At the hybrid DFT (HSE06) level, an As-on-In substitution in zinc-blende InP (F$\bar{4}$3m, no. 216) (charge +1, 1 unpaired electron) (remark: from a small supercell, whose images affect the defect strongly) shows an on-site force constant of As (softest direction) of 9.0 eV/Å², an on-site force constant of As (intermediate direction) of 9.0 eV/Å² and an on-site force constant of As (stiffest direction) of 9.4 eV/Å².